DFT results

With detailed balance with unit sticking on RPBE//rev-vdW-DF2, we obtain for AlF2I adsorbed on Al-terminated γ-TiAl(110) (remark: the same calculation in rev-vdW-DF2 missed its lab check on binding energies) a log10 k_des (s⁻¹) at 200 °C of 1.4, a log10 k_des (s⁻¹) at 300 °C of 4.2 and a log10 k_des (s⁻¹) at 400 °C of 6.1.